N diffusion along the coincidence interface of Ru(0001) with Ti(0001), matched at 16:13 surface cells, rotated by 13.9°, Ti strained by 2.2% and 2.2% / GGA-PBEsol (remark: the same calculation in r2SCAN missed its lab check; an idealized interface; the defect probably lies lower away from the interface) / relative energy of interstitial N, referenced to the most stable N state there: 0.00 eV
N diffusion along the coincidence interface of Ir(111) with N-terminated WC-type TaN(0001), matched at 16:13 surface cells, rotated by 13.9°, TaN strained by 2.7% and 2.7% / GGA-PBEsol (remark: the same calculation in r2SCAN missed its lab check; an idealized interface; some host atoms leave their sites in the lowest form) / relative energy of interstitial N, referenced to the most stable N state there: 0.00 eV